With r²SCAN, we obtain for tetragonal lanthanum nickel gold arsenide La2Ni3AuAs4 [P-4m2] a states at the Fermi level of 0.40 per eV per atom.
Calculations on triclinic sodium americium fluoride Na2AmF6 [P-1] with r2SCAN shifted to the HSE06 gap yield an onset of direct absorption at 1 per μm of 3.23 eV, a calculated onset above band gap of 0.00 eV, an onset of direct absorption at 10 per μm of 5.09 eV, a direct absorption at 589 nm of 0.00 per μm and an efficiency of an ideal solar cell 0.5 μm thick by direct absorption of 2.4 %.
With r2SCAN+rVV10, we obtain for RbBiZnS3 [P21/m] a formation energy of -0.91 eV per atom.
Calculations on monoclinic potassium lead copper chloride KPbCuCl4 [P2_1/m] with r2SCAN+rVV10 yield a nearest neighbours (Cu–Cl) of 2.22 Å, a nearest neighbours (Pb–Cl) of 2.94 Å and a nearest neighbours (K–Cl) of 3.07 Å.
Calculations on monoclinic yttrium chromium nitride Y3Cr2N6 [C2/m] with r²SCAN yield a log moment slope with log volume of 1.90 and a hydrostatic bulk modulus of 170 GPa.
Calculations on orthorhombic rubidium molybdenum fluoride RbMoF6 [Immm] with r2SCAN+U yield a formation energy of -2.83 eV per atom. When RbMoF6 (phase not stated) is measured, the formation enthalpy is -2084 kJ/mol.
Calculations on monoclinic sodium yttrium neptunium selenide Na3Y2NpSe6 [C2/m] with r2SCAN+rVV10 shifted to the HSE06 gap yield a refractive index at 589 nm (perpendicular to the ab plane) of 2.34, a refractive index at 589 nm (along a) of 2.76 and a refractive index at 589 nm (along b) of 2.80.
With r2SCAN+U shifted to the HSE06 gap, we obtain for V3MoO6 [R3] a refractive index at long wavelengths of 2.44, an electronic permittivity of 5.93, a refractive index at 589 nm of 2.72, a birefringence at long wavelengths of 0.026, a birefringence at 589 nm of 0.021 and an onset of direct absorption at 1 per μm of 2.14 eV.